Relaxed structures from a DFT study of Sc on Si's site at the Si core of the 90° Shockley partial in SiC (F-43m)

They can include metastable forms and reference structures, such as a clean host or a free molecule. Learned potentials proposed many of the starting structures, and made any amorphous part.

The defect in the dipole's cell (C288ScSi287, charge +1), relaxed in r2SCAN:
576
Lattice="15.0888 -15.1411 0.0158 16.9147 15.1411 -0.0209 0 0 12.3218" pbc="T T T"
C 8.44 -7.882 0.015
Si 15.61 -7.257 0.006
C 15.64 -5.362 0.008
C 20.927 -5.386 0.009
Si 22.699 -4.786 0.026
Si 6.582 -4.719 0.01
Si 17.432 -4.74 0.006
C 22.751 -2.901 0.027
C 27.844 -2.91 0.006
C 6.495 -2.839 0.004
C 17.533 -2.848 0.006
Si 8.267 -2.174 0.05
Si 14.017 -2.195 0.003
C 14.271 -0.305 0.007
Si 16.097 0.33 -0.004
Si 6.081 0.36 0.008
C 16.281 2.215 0.004
C 27.274 2.161 0.001
C 11.095 2.377 0.024
Si 18.088 2.844 -0.001
Si 12.845 2.93 0.023
C 18.156 4.733 0.003
C 23.551 4.68 0.028
C 12.878 4.784 0.016
Si 25.353 5.329 0.003
Si 9.347 5.403 0.002
Si 14.641 5.393 0.011
Si 19.953 5.351 0.006
C 19.963 7.247 0.001
C 9.343 7.252 0.007
C 14.64 7.265 0.009
Si 11.106 7.865 0.026
Si 16.403 7.895 0.002
Si 21.75 7.877 0.005
C 16.362 9.779 -0.005
C 21.719 9.775 -0.006
Si 12.827 10.364 0.007
Si 18.125 10.411 -0.01
Si 23.549 2.754 0.065
C 11.081 9.724 0.051
Si 24.521 -2.321 0.171
C 7.762 -0.38 0.162
Si 10.971 0.554 0.189
C 25.057 -0.497 0.604
C 26.592 -0.489 1.312
Si 8.734 0.513 1.345
C 13.062 -12.931 1.538
Si 14.826 -12.296 1.538
C 14.745 -10.404 1.543
C 20.039 -10.37 1.528
Si 11.133 -9.8 1.548
Si 16.515 -9.776 1.54
C 11.126 -7.876 1.543
C 16.494 -7.887 1.544
C 21.778 -7.879 1.545
Si 18.267 -7.26 1.543
Si 12.926 -7.249 1.546
C 18.291 -5.375 1.546
C 7.543 -5.306 1.546
C 12.954 -5.34 1.547
Si 20.066 -4.758 1.549
Si 9.36 -4.677 1.526
Si 14.765 -4.729 1.548
C 20.146 -2.872 1.544
C 3.814 -2.821 1.55
C 9.409 -2.76 1.487
C 14.862 -2.83 1.549
Si 11.314 -2.158 1.542
Si 16.69 -2.207 1.543
C 22.17 -0.383 1.491
C 16.925 -0.319 1.531
Si 3.469 0.341 1.543
Si 18.761 0.31 1.502
Si 30.183 0.315 1.497
C 3.268 2.227 1.521
C 18.962 2.198 1.532
C 8.467 2.332 1.51
Si 26.275 2.728 1.549
Si 20.8 2.802 1.535
Si 4.992 2.902 1.505
C 15.501 4.742 1.548
C 20.848 4.706 1.544
C 26.247 4.668 1.537
Si 6.701 5.406 1.514
Si 17.281 5.371 1.544
C 22.665 7.247 1.548
C 17.291 7.26 1.542
Si 19.07 7.89 1.54
C 13.713 9.756 1.55
C 19.036 9.784 1.533
Si 15.461 10.401 1.535
Si 20.813 10.426 1.532
C 15.37 12.285 1.519
Si 17.109 12.932 1.514
C 16.903 14.825 1.493
Si 23.546 -7.286 1.558
Si 7.541 -7.239 1.559
C 23.541 -5.441 1.564
Si 25.29 -4.831 1.629
Si 21.922 -2.274 1.556
Si 26.964 -2.324 1.553
Si 5.589 -2.14 1.556
C 5.284 -0.257 1.577
C 11.741 -0.291 1.617
Si 13.503 0.344 1.576
C 13.657 2.229 1.555
Si 15.437 2.858 1.551
Si 10.211 2.968 1.56
C 10.227 4.808 1.553
Si 22.656 5.324 1.567
Si 11.995 5.396 1.556
C 11.991 7.253 1.563
Si 13.75 7.882 1.551
C 25.261 -2.989 1.716
C 24.387 2.107 1.656
Si 23.921 0.233 1.869
Si 8.596 -2.111 3.048
C 9.155 -0.286 2.968
C 29.284 -0.332 3
Si 21.341 0.267 3.02
Si 27.406 0.268 2.958
Si 7.575 2.971 3.036
C 15.72 -12.926 3.08
Si 17.47 -12.287 3.081
C 12.054 -10.416 3.085
C 17.4 -10.404 3.083
Si 13.839 -9.78 3.084
Si 19.155 -9.765 3.08
C 8.441 -7.888 3.095
C 13.822 -7.88 3.086
C 19.134 -7.892 3.085
Si 15.609 -7.258 3.086
Si 20.896 -7.274 3.086
Si 10.234 -7.235 3.088
C 15.639 -5.364 3.087
C 20.902 -5.417 3.09
C 10.252 -5.31 3.082
Si 22.667 -4.843 3.096
Si 12.072 -4.704 3.094
Si 17.43 -4.742 3.087
Si 6.646 -4.641 3.088
C 22.673 -3.018 3.092
C 17.526 -2.851 3.085
C 27.846 -2.898 3.1
C 12.154 -2.799 3.106
C 6.643 -2.664 3.08
Si 2.855 -2.2 3.077
Si 14.015 -2.191 3.099
Si 19.322 -2.228 3.081
C 2.607 -0.31 3.064
C 14.286 -0.306 3.123
C 19.542 -0.338 3.059
Si 0.818 0.323 3.057
Si 16.103 0.326 3.093
Si 10.887 0.361 3.146
C 11.032 2.245 3.084
C 16.289 2.212 3.086
C 21.661 2.154 3.097
C 27.25 2.166 3.061
C 5.827 2.357 3.058
Si 18.093 2.841 3.078
Si 29.04 2.822 3.054
Si 12.801 2.868 3.093
C 12.852 4.743 3.092
C 18.162 4.734 3.081
C 23.548 4.679 3.128
C 7.582 4.816 3.054
Si 25.354 5.324 3.085
Si 9.343 5.412 3.086
Si 14.624 5.371 3.088
Si 19.96 5.357 3.083
C 14.629 7.249 3.088
C 9.34 7.261 3.09
C 19.976 7.262 3.079
Si 11.107 7.856 3.108
Si 16.396 7.885 3.082
Si 21.77 7.901 3.083
C 11.089 9.706 3.132
C 16.356 9.771 3.075
C 21.758 9.826 3.071
Si 12.825 10.365 3.095
Si 18.119 10.406 3.07
C 18.018 12.293 3.057
Si 14.463 12.921 3.05
Si 6.002 0.503 3.16
Si 23.538 2.755 3.185
Si 24.354 -2.345 3.268
C 23.842 -0.512 3.733
Si 8.098 0.526 4.234
C 22.302 -0.503 4.407
C 26.736 -0.377 4.544
C 13.044 -12.934 4.618
Si 14.816 -12.299 4.622
C 14.739 -10.407 4.626
C 20.035 -10.368 4.632
Si 11.152 -9.78 4.63
Si 16.511 -9.778 4.627
C 11.138 -7.869 4.628
C 16.49 -7.889 4.629
C 21.778 -7.877 4.628
Si 18.263 -7.264 4.629
Si 23.545 -7.277 4.644
Si 7.541 -7.238 4.634
Si 12.933 -7.246 4.629
C 18.285 -5.381 4.63
C 23.542 -5.424 4.649
C 7.544 -5.305 4.628
C 12.962 -5.344 4.631
Si 20.059 -4.771 4.629
Si 9.354 -4.667 4.631
Si 14.769 -4.731 4.631
C 20.131 -2.896 4.625
C 3.798 -2.836 4.611
C 14.872 -2.838 4.635
C 9.395 -2.739 4.636
Si 21.904 -2.33 4.615
Si 26.958 -2.268 4.63
Si 16.693 -2.208 4.628
Si 5.563 -2.147 4.607
C 5.153 -0.285 4.623
C 16.933 -0.321 4.627
Si 3.408 0.332 4.616
Si 18.743 0.313 4.607
Si 30.152 0.312 4.563
C 3.258 2.225 4.61
C 13.643 2.224 4.634
C 18.952 2.202 4.62
C 8.44 2.329 4.553
Si 20.781 2.817 4.622
Si 26.345 2.807 4.634
Si 4.982 2.905 4.613
Si 10.191 2.911 4.609
Si 15.43 2.852 4.625
C 15.496 4.736 4.626
C 20.842 4.717 4.627
C 26.283 4.711 4.62
C 10.219 4.773 4.619
Si 22.65 5.337 4.647
Si 6.699 5.406 4.604
Si 11.985 5.379 4.633
Si 17.279 5.366 4.622
C 11.987 7.241 4.643
C 17.288 7.255 4.62
C 22.663 7.254 4.627
Si 13.746 7.873 4.629
Si 19.068 7.884 4.619
C 13.712 9.745 4.628
C 19.031 9.777 4.609
Si 15.457 10.399 4.613
Si 20.808 10.418 4.607
C 15.363 12.287 4.597
Si 17.101 12.931 4.592
C 16.883 14.825 4.571
Si 25.298 -4.82 4.686
C 25.276 -2.97 4.74
Si 11.282 -2.153 4.666
C 11.585 -0.268 4.733
Si 13.436 0.346 4.666
C 24.562 2.142 4.74
Si 24.99 0.26 4.952
C 7.797 -0.276 5.884
C 6.511 -2.814 6.149
Si 8.293 -2.119 6.082
C 19.631 -0.341 6.107
C 29.363 -0.336 6.121
Si 0.809 0.319 6.149
Si 6.027 0.343 6.118
Si 21.515 0.258 6.05
Si 27.57 0.266 6.079
C 5.886 2.24 6.127
C 21.693 2.155 6.139
Si 7.594 2.937 6.109
C 7.583 4.791 6.133
Si 18.118 10.405 6.148
C 18.018 12.293 6.134
Si 14.468 12.911 6.139
C 15.719 -12.928 6.165
Si 17.473 -12.291 6.169
C 12.057 -10.41 6.171
C 17.404 -10.404 6.169
Si 13.841 -9.777 6.17
Si 19.16 -9.761 6.173
C 8.441 -7.885 6.174
C 13.822 -7.879 6.171
C 19.143 -7.883 6.172
Si 15.609 -7.257 6.171
Si 20.91 -7.262 6.172
Si 10.234 -7.236 6.17
C 15.64 -5.362 6.173
C 20.926 -5.386 6.174
C 10.257 -5.314 6.166
Si 22.698 -4.786 6.188
Si 6.59 -4.704 6.163
Si 12.076 -4.71 6.174
Si 17.431 -4.74 6.17
C 22.75 -2.901 6.187
C 27.843 -2.912 6.167
C 12.168 -2.811 6.187
C 17.532 -2.848 6.168
Si 2.856 -2.204 6.154
Si 14.02 -2.199 6.177
Si 19.335 -2.225 6.158
C 2.607 -0.315 6.165
C 14.292 -0.313 6.177
Si 16.1 0.326 6.16
C 16.284 2.212 6.165
C 27.273 2.16 6.164
C 11.066 2.333 6.164
Si 18.088 2.843 6.158
Si 23.549 2.754 6.225
Si 29.05 2.832 6.152
Si 12.822 2.902 6.165
C 18.156 4.732 6.163
C 23.551 4.679 6.188
C 12.866 4.765 6.172
Si 25.354 5.328 6.162
Si 9.343 5.399 6.153
Si 14.631 5.382 6.166
Si 19.953 5.352 6.165
C 9.34 7.249 6.163
C 19.964 7.248 6.161
C 14.633 7.257 6.169
Si 11.103 7.861 6.183
Si 16.398 7.888 6.16
Si 21.753 7.88 6.164
C 11.079 9.721 6.21
C 16.356 9.773 6.154
C 21.723 9.781 6.15
Si 12.825 10.361 6.166
Si 24.521 -2.321 6.332
Si 10.855 0.496 6.315
C 25.057 -0.497 6.765
Si 8.684 0.486 7.327
C 26.591 -0.49 7.474
C 9.354 -2.677 7.644
C 8.477 2.33 7.62
C 13.061 -12.933 7.704
Si 14.825 -12.297 7.706
C 14.744 -10.406 7.708
C 20.052 -10.402 7.703
Si 11.132 -9.8 7.713
Si 16.514 -9.777 7.709
C 11.126 -7.876 7.713
C 16.494 -7.888 7.709
C 21.782 -7.896 7.709
Si 12.927 -7.251 7.713
Si 18.266 -7.261 7.711
Si 23.546 -7.292 7.718
Si 7.54 -7.24 7.713
C 18.291 -5.376 7.71
C 23.541 -5.445 7.724
C 7.535 -5.31 7.702
C 12.957 -5.344 7.718
Si 20.067 -4.759 7.713
Si 14.767 -4.731 7.715
Si 9.34 -4.642 7.681
C 20.146 -2.873 7.706
C 3.791 -2.84 7.696
C 14.868 -2.833 7.72
Si 21.923 -2.274 7.718
Si 26.963 -2.325 7.714
Si 5.559 -2.189 7.691
Si 11.289 -2.152 7.713
Si 16.694 -2.207 7.707
C 22.17 -0.384 7.652
C 5.296 -0.302 7.695
C 16.935 -0.319 7.695
Si 3.478 0.325 7.694
Si 18.766 0.31 7.664
Si 30.179 0.314 7.667
Si 13.523 0.35 7.721
C 3.289 2.215 7.688
C 13.656 2.234 7.71
C 18.963 2.197 7.693
Si 26.274 2.728 7.711
Si 20.8 2.801 7.695
Si 5.031 2.858 7.683
Si 15.441 2.86 7.703
Si 10.199 2.977 7.67
C 15.499 4.742 7.707
C 20.847 4.704 7.704
C 26.246 4.668 7.698
C 10.228 4.813 7.704
Si 22.656 5.322 7.726
Si 6.712 5.382 7.688
Si 11.993 5.401 7.707
Si 17.28 5.37 7.702
C 22.663 7.243 7.707
C 11.991 7.256 7.72
C 17.287 7.257 7.701
Si 13.749 7.883 7.709
Si 19.065 7.883 7.699
C 13.712 9.756 7.71
C 19.026 9.775 7.691
Si 15.46 10.399 7.695
Si 20.8 10.408 7.687
C 15.368 12.284 7.68
Si 17.106 12.93 7.676
C 16.896 14.822 7.671
Si 25.289 -4.833 7.789
C 11.737 -0.288 7.755
C 24.387 2.107 7.817
C 25.261 -2.991 7.877
Si 23.921 0.232 8.03
C 8.053 -0.28 8.911
Si 8.318 -2.113 9.132
Si 27.404 0.268 9.121
C 15.733 -12.929 9.243
Si 17.489 -12.297 9.243
C 12.053 -10.417 9.248
C 17.408 -10.411 9.245
Si 13.838 -9.782 9.247
Si 19.166 -9.781 9.244
C 13.822 -7.883 9.249
C 19.139 -7.903 9.247
Si 15.609 -7.259 9.248
Si 20.901 -7.284 9.249
Si 10.226 -7.222 9.249
C 10.237 -5.273 9.241
Si 6.596 -4.702 9.242
Si 17.431 -4.741 9.249
C 17.53 -2.85 9.247
C 6.53 -2.804 9.229
Si 2.862 -2.209 9.237
Si 19.325 -2.227 9.243
C 2.648 -0.319 9.231
C 19.545 -0.338 9.222
C 29.281 -0.333 9.166
Si 0.84 0.32 9.223
Si 21.343 0.267 9.182
Si 6.203 0.364 9.191
Si 11.112 0.537 9.224
C 5.929 2.233 9.213
C 16.288 2.215 9.245
C 27.249 2.166 9.223
C 11.055 2.341 9.231
Si 18.095 2.841 9.237
Si 29.039 2.822 9.217
Si 7.654 2.889 9.22
Si 12.841 2.923 9.24
C 18.159 4.731 9.241
C 7.602 4.768 9.219
Si 19.956 5.349 9.243
Si 25.353 5.326 9.245
Si 9.347 5.406 9.245
Si 14.637 5.387 9.246
C 19.966 7.248 9.239
C 9.341 7.257 9.249
C 14.634 7.259 9.248
Si 16.4 7.89 9.242
Si 21.755 7.88 9.243
C 16.357 9.774 9.236
C 21.726 9.785 9.23
Si 18.119 10.405 9.23
C 18.022 12.293 9.218
Si 14.464 12.921 9.213
C 8.438 -7.884 9.255
C 15.642 -5.365 9.251
C 20.904 -5.424 9.251
Si 22.668 -4.847 9.257
Si 12.068 -4.698 9.255
C 22.674 -3.021 9.253
C 27.847 -2.898 9.262
C 12.141 -2.789 9.268
Si 14.015 -2.19 9.261
C 14.289 -0.299 9.28
Si 16.116 0.329 9.252
C 21.661 2.154 9.259
Si 23.537 2.756 9.346
C 23.548 4.679 9.288
C 12.865 4.776 9.25
Si 11.108 7.857 9.267
C 11.09 9.707 9.293
Si 12.826 10.366 9.256
Si 24.355 -2.346 9.429
C 23.843 -0.513 9.894
C 22.303 -0.504 10.568
C 26.734 -0.377 10.705
C 5.344 -0.3 10.745
Si 30.159 0.312 10.723
C 16.897 14.824 10.73
C 13.048 -12.935 10.777
Si 14.821 -12.301 10.779
C 14.741 -10.409 10.785
C 20.058 -10.403 10.779
Si 11.15 -9.777 10.788
Si 16.513 -9.78 10.783
C 11.136 -7.863 10.783
C 16.491 -7.891 10.787
C 21.785 -7.892 10.788
Si 18.264 -7.265 10.784
Si 23.548 -7.282 10.805
Si 7.539 -7.241 10.797
Si 12.933 -7.245 10.787
C 18.286 -5.382 10.789
C 23.544 -5.428 10.81
C 7.529 -5.309 10.788
C 12.962 -5.342 10.787
Si 20.061 -4.773 10.788
Si 25.299 -4.821 10.848
Si 14.771 -4.731 10.789
Si 9.324 -4.633 10.78
C 20.133 -2.897 10.786
C 3.8 -2.84 10.779
C 14.874 -2.836 10.791
C 9.311 -2.614 10.769
Si 21.905 -2.331 10.775
Si 26.958 -2.268 10.792
Si 5.57 -2.192 10.772
Si 11.247 -2.152 10.8
Si 16.696 -2.207 10.788
C 16.934 -0.319 10.788
C 11.491 -0.227 10.848
Sc 8.952 0.188 10.835
Si 3.511 0.326 10.753
Si 18.746 0.314 10.769
Si 13.482 0.391 10.809
C 3.3 2.214 10.761
C 18.951 2.203 10.782
C 8.503 2.327 10.765
C 13.644 2.254 10.791
Si 20.781 2.816 10.784
Si 26.344 2.808 10.795
Si 5.041 2.855 10.757
Si 15.444 2.866 10.786
Si 10.2 2.964 10.799
C 15.5 4.746 10.787
C 20.84 4.715 10.789
C 26.281 4.713 10.781
C 10.241 4.809 10.786
Si 22.649 5.334 10.809
Si 6.719 5.382 10.762
Si 12 5.403 10.799
Si 17.283 5.37 10.783
C 11.995 7.257 10.805
C 17.289 7.258 10.782
C 22.66 7.251 10.789
Si 13.753 7.883 10.792
Si 19.068 7.882 10.78
C 13.717 9.752 10.79
C 19.029 9.776 10.772
Si 15.462 10.403 10.775
Si 20.804 10.407 10.77
C 15.369 12.291 10.759
Si 17.11 12.933 10.755
C 25.276 -2.971 10.902
C 24.561 2.142 10.901
Si 24.99 0.26 11.113
Si 21.515 0.258 12.211
Si 27.57 0.266 12.238
C 15.728 -12.928 12.316
Si 17.482 -12.294 12.314
C 12.057 -10.409 12.328
C 17.408 -10.405 12.319
Si 13.841 -9.777 12.327
Si 19.164 -9.763 12.312
C 13.822 -7.878 12.328
C 19.144 -7.884 12.321
Si 20.911 -7.261 12.325
Si 10.232 -7.232 12.32
C 10.251 -5.302 12.305
Si 12.074 -4.705 12.322
C 12.16 -2.797 12.316
Si 2.875 -2.201 12.321
Si 19.335 -2.225 12.318
C 2.666 -0.31 12.301
C 19.631 -0.341 12.268
C 29.364 -0.336 12.278
Si 0.838 0.322 12.295
C 5.905 2.245 12.309
C 21.692 2.155 12.3
Si 29.05 2.833 12.309
Si 7.625 2.921 12.268
C 7.591 4.786 12.31
C 18.03 12.301 12.3
Si 14.47 12.912 12.3
